{"formula": "underdense amorphous InGaZnO4 of density 4.75 g/cm³", "case": "Ga atom (bonded to 4 O; 3.79 Å from the defect) at interstitial H (charge +1; as a hydroxyl; nearest metals Ga at 2.4 Å, Ga at 2.6 Å, Zn at 2.7 Å, Zn at 2.9 Å and In at 3.2 Å)", "xc": "LAK on r2SCAN geometries", "remark": "such values missed their lab check; a learned potential made the glass; the sign means little, as η is near 1", "⁷¹Ga C_Q [MHz]": 17.7}